First-principles data

Compound & System & Method & Remark & Result \\
\hline
MoO$_2$I(a) → MoO$_2$(a) + I(a) on the Mo(110) facet & - & rev-vdW-DF2 & this method missed its lab check; a bond is so stretched that an adsorbate may be little more than its pieces & activation barrier from the adsorbed reactant 0.10 eV \\
reaction Ru(C2H5)Cp(CO)2* → Ru(C2H5)Cp(CO)* + CO* on Ru(0001) precovered with 10.1 H per nm² & surface cell area 1.59 nm² & RPBE//rev-vdW-DF2 & the search may have missed a lower arrangement of the layer & activation barrier from the adsorbed reactant 0.14 eV; energy of the transition state relative to the gas-phase reactant 0.17 eV; energy of the transition state less that on the clean surface, both relative to the gas 0.46 eV \\